DFT results

With r²SCAN, we obtain for cubic Ir4 Si4 Sr3 in I-43m, cubic an Im ε_inter at ħω = 0.5 eV of 87, an Im ε_inter at ħω = 0.75 eV of 30, an Im ε_inter at ħω = 1 eV of 18, an Im ε_inter at ħω = 1.25 eV of 24, an Im ε_inter at ħω = 1.5 eV of 17 and an Im ε_inter at ħω = 2 eV of 10.
With r²SCAN, we obtain for V4CoIr5 in P4/mmm an Im ε_inter at ħω = 3 eV of 27 and an Im ε_inter at ħω = 5 eV of 10.
With r²SCAN+rVV10, we obtain for monoclinic P2 Pd1 Sn4 in P2/m, monoclinic an Im ε_inter at ħω = 3 eV of 15 and an Im ε_inter at ħω = 5 eV of 9.2.
With r²SCAN, we obtain for NbAlB4 in Immm an Im ε_inter at ħω = 3 eV of 12 and an Im ε_inter at ħω = 5 eV of 13.
Calculations on orthorhombic Hf5 In6 Zr1 in Cmmm, orthorhombic with r²SCAN yield an Im ε_inter at ħω = 0.5 eV of 25, an Im ε_inter at ħω = 0.75 eV of 19, an Im ε_inter at ħω = 1 eV of 12, an Im ε_inter at ħω = 1.25 eV of 13, an Im ε_inter at ħω = 1.5 eV of 19 and an Im ε_inter at ħω = 2 eV of 18.
With r²SCAN, we obtain for cubic Ag1 Al1 La1 Sc1 in F-43m, cubic an Im ε_inter at ħω = 0.5 eV of 49, an Im ε_inter at ħω = 0.75 eV of 49, an Im ε_inter at ħω = 1 eV of 30, an Im ε_inter at ħω = 1.25 eV of 25, an Im ε_inter at ħω = 1.5 eV of 21 and an Im ε_inter at ħω = 2 eV of 12.
Calculations on tetragonal Ga1 Ru2 V1 in P4/mmm, tetragonal with r²SCAN yield an Im ε_inter at ħω = 3 eV of 35 and an Im ε_inter at ħω = 5 eV of 11.
With r²SCAN, we obtain for tetragonal Ba1 Ga1 In2 Pd2 in P4/mmm, tetragonal an Im ε_inter at ħω = 0.5 eV of 34, an Im ε_inter at ħω = 0.75 eV of 34, an Im ε_inter at ħω = 1 eV of 37, an Im ε_inter at ħω = 1.25 eV of 20, an Im ε_inter at ħω = 1.5 eV of 15 and an Im ε_inter at ħω = 2 eV of 21.
With r²SCAN, we obtain for Ta3Mo8 in C2/m an Im ε_inter at ħω = 0.5 eV of 52, an Im ε_inter at ħω = 0.75 eV of 36, an Im ε_inter at ħω = 1 eV of 38, an Im ε_inter at ħω = 1.25 eV of 39, an Im ε_inter at ħω = 1.5 eV of 34 and an Im ε_inter at ħω = 2 eV of 27.
Calculations on tetragonal Ga2 Ge2 In1 in I4/mmm, tetragonal with r²SCAN yield an Im ε_inter at ħω = 0.5 eV of 22, an Im ε_inter at ħω = 0.75 eV of 38, an Im ε_inter at ħω = 1 eV of 61, an Im ε_inter at ħω = 1.25 eV of 63, an Im ε_inter at ħω = 1.5 eV of 51 and an Im ε_inter at ħω = 2 eV of 45.
With r²SCAN, we obtain for Sc4Ru2RhGa in R-3m an Im ε_inter at ħω = 0.5 eV of 58, an Im ε_inter at ħω = 0.75 eV of 64, an Im ε_inter at ħω = 1 eV of 58, an Im ε_inter at ħω = 1.25 eV of 28, an Im ε_inter at ħω = 1.5 eV of 18 and an Im ε_inter at ħω = 2 eV of 12.
Calculations on orthorhombic Au1 Ca6 Pt5 in Immm, orthorhombic with r²SCAN yield an Im ε_inter at ħω = 3 eV of 5.2 and an Im ε_inter at ħω = 5 eV of 4.1.
With r²SCAN, we obtain for orthorhombic Cu1 Sc2 in Cmcm, orthorhombic an Im ε_inter at ħω = 0.5 eV of 72, an Im ε_inter at ħω = 0.75 eV of 38, an Im ε_inter at ħω = 1 eV of 32, an Im ε_inter at ħω = 1.25 eV of 21, an Im ε_inter at ħω = 1.5 eV of 15 and an Im ε_inter at ħω = 2 eV of 13.
With r²SCAN, we obtain for HfSi in Cmcm an Im ε_inter at ħω = 3 eV of 15 and an Im ε_inter at ħω = 5 eV of 12.
With r²SCAN, we obtain for cubic Ge6 Ir7 Tb4 in Im-3m, cubic an Im ε_inter at ħω = 0.5 eV of 37, an Im ε_inter at ħω = 0.75 eV of 17, an Im ε_inter at ħω = 1 eV of 4.7, an Im ε_inter at ħω = 1.25 eV of 8.5, an Im ε_inter at ħω = 1.5 eV of 11 and an Im ε_inter at ħω = 2 eV of 18.
Calculations on hexagonal Ca2 Pd6 Sb3 in P-62m, hexagonal with r²SCAN yield an Im ε_inter at ħω = 0.5 eV of 42, an Im ε_inter at ħω = 0.75 eV of 41, an Im ε_inter at ħω = 1 eV of 29, an Im ε_inter at ħω = 1.25 eV of 32, an Im ε_inter at ħω = 1.5 eV of 26 and an Im ε_inter at ħω = 2 eV of 19.
Calculations on orthorhombic Ag1 Ga5 Mg6 in Cmmm, orthorhombic with r²SCAN yield an Im ε_inter at ħω = 0.5 eV of 101, an Im ε_inter at ħω = 0.75 eV of 48, an Im ε_inter at ħω = 1 eV of 37, an Im ε_inter at ħω = 1.25 eV of 35, an Im ε_inter at ħω = 1.5 eV of 18 and an Im ε_inter at ħω = 2 eV of 12.
Calculations on monoclinic Ge2 Pd5 in C2/c, monoclinic with r²SCAN yield an Im ε_inter at ħω = 3 eV of 12 and an Im ε_inter at ħω = 5 eV of 6.8.
With r²SCAN, we obtain for orthorhombic Au2 Ga3 La3 in Cmcm, orthorhombic an Im ε_inter at ħω = 0.5 eV of 58, an Im ε_inter at ħω = 0.75 eV of 40, an Im ε_inter at ħω = 1 eV of 36, an Im ε_inter at ħω = 1.25 eV of 30, an Im ε_inter at ħω = 1.5 eV of 21 and an Im ε_inter at ħω = 2 eV of 17.
Calculations on monoclinic Pt2 S1 Se3 Y6 in C2/m, monoclinic with r²SCAN yield an Im ε_inter at ħω = 0.5 eV of 42, an Im ε_inter at ħω = 0.75 eV of 29, an Im ε_inter at ħω = 1 eV of 18, an Im ε_inter at ħω = 1.25 eV of 11, an Im ε_inter at ħω = 1.5 eV of 5.2 and an Im ε_inter at ħω = 2 eV of 3.9.
With r²SCAN, we obtain for Au10Zn2Bi in Fmmm an Im ε_inter at ħω = 3 eV of 13 and an Im ε_inter at ħω = 5 eV of 4.8.
With r²SCAN, we obtain for triclinic Al1 Ni1 Zr2 in P-1, triclinic an Im ε_inter at ħω = 3 eV of 15 and an Im ε_inter at ħω = 5 eV of 7.3.
With r²SCAN, we obtain for Hf2MoCo in P4/mmm an Im ε_inter at ħω = 0.5 eV of 63, an Im ε_inter at ħω = 0.75 eV of 57, an Im ε_inter at ħω = 1 eV of 41, an Im ε_inter at ħω = 1.25 eV of 30, an Im ε_inter at ħω = 1.5 eV of 24 and an Im ε_inter at ħω = 2 eV of 19.
Calculations on orthorhombic Ga1 Si3 Sr2 in Pmm2, orthorhombic with r²SCAN yield an Im ε_inter at ħω = 3 eV of 13 and an Im ε_inter at ħω = 5 eV of 8.0.
With r²SCAN, we obtain for V3Fe4Al in Pmmm an Im ε_inter at ħω = 0.5 eV of 82, an Im ε_inter at ħω = 0.75 eV of 52, an Im ε_inter at ħω = 1 eV of 35, an Im ε_inter at ħω = 1.25 eV of 29, an Im ε_inter at ħω = 1.5 eV of 25 and an Im ε_inter at ħω = 2 eV of 18.
With r²SCAN, we obtain for tetragonal Fe4 Ge1 in I4/m, tetragonal an Im ε_inter at ħω = 0.5 eV of 67, an Im ε_inter at ħω = 0.75 eV of 38, an Im ε_inter at ħω = 1 eV of 27, an Im ε_inter at ħω = 1.25 eV of 24, an Im ε_inter at ħω = 1.5 eV of 22 and an Im ε_inter at ħω = 2 eV of 17.
Calculations on rhombohedral Ca3 Pd8 Y1 in R3m, rhombohedral with r²SCAN yield an Im ε_inter at ħω = 0.5 eV of 39, an Im ε_inter at ħω = 0.75 eV of 55, an Im ε_inter at ħω = 1 eV of 32, an Im ε_inter at ħω = 1.25 eV of 28, an Im ε_inter at ħω = 1.5 eV of 29 and an Im ε_inter at ħω = 2 eV of 16.
With r²SCAN, we obtain for CoZn in P4/nmm an Im ε_inter at ħω = 3 eV of 15 and an Im ε_inter at ħω = 5 eV of 8.7.
With r²SCAN, we obtain for hexagonal La1 Ni1 Zn4 in P-6m2, hexagonal an Im ε_inter at ħω = 0.5 eV of 102, an Im ε_inter at ħω = 0.75 eV of 53, an Im ε_inter at ħω = 1 eV of 29, an Im ε_inter at ħω = 1.25 eV of 22, an Im ε_inter at ħω = 1.5 eV of 18 and an Im ε_inter at ħω = 2 eV of 16.
With r²SCAN, we obtain for orthorhombic Mn3 Ta2 Ti3 in Immm, orthorhombic an Im ε_inter at ħω = 0.5 eV of 71, an Im ε_inter at ħω = 0.75 eV of 49, an Im ε_inter at ħω = 1 eV of 34, an Im ε_inter at ħω = 1.25 eV of 27, an Im ε_inter at ħω = 1.5 eV of 21 and an Im ε_inter at ħω = 2 eV of 19.
With r²SCAN, we obtain for tetragonal Pd1 Zn1 Zr4 in P4/mmm, tetragonal an Im ε_inter at ħω = 0.5 eV of 50, an Im ε_inter at ħω = 0.75 eV of 44, an Im ε_inter at ħω = 1 eV of 38, an Im ε_inter at ħω = 1.25 eV of 32, an Im ε_inter at ħω = 1.5 eV of 30 and an Im ε_inter at ħω = 2 eV of 25.
With r²SCAN, we obtain for LaY2PdPt2Sn3 in Amm2 an Im ε_inter at ħω = 3 eV of 16 and an Im ε_inter at ħω = 5 eV of 8.0.